DFT results

Compound & Space group & Functional & Bulk elastic modulus [GPa] \\
\hline
K5 Nb1 O5 & Pbcm & r2SCAN & 34 \\
HoPdZn & P-62m & r2SCAN & 100 \\
Ba3 Co1 O5 & P4/ncc & r2SCAN & 67 \\
O10 Sn2 Zn4 & Imm2 & r2SCAN & 82 \\
Ag4 Ge2 Sr1 & Cmmm & r2SCAN & 73 \\
Bi6TaO12 & R-3 & r2SCAN & 76 \\
O13 Sr2 Ti6 & C2/m & r²SCAN+U & 134 \\
Fe4 Ga1 Mn1 & P-1 & r2SCAN & 135 \\
Pr1 Zn5 & P6/mmm & r2SCAN & 86 \\
As5 K2 Nd1 O15 & Cc & r2SCAN & 32 \\
B36 C1 Ca3 Si9 & R3m & r2SCAN & 168 \\
ordered Hg$_{0.5}$Cd$_{0.5}$Te & P-4m2 & r²SCAN+rVV10 & 43 \\